DFT results

We ran LAK on r2SCAN geometries on an O atom (bonded to 2 Ga and 1 Zn; 2.91 Å from the defect) at an O vacancy (charge 0; the missing O was bonded to 1 In, 1 Ga and 1 Zn; nearest metals In at 1.7 Å, Ga at 1.7 Å, Zn at 2.4 Å, Ga at 3.0 Å and Zn at 3.7 Å) in low-density a-InGaZnO4 (ρ = 4.75 g/cm³) (remark: such values missed their lab check; a learned potential made the glass) and found that its ¹⁷O QCC (C_Q) is 4.60 MHz.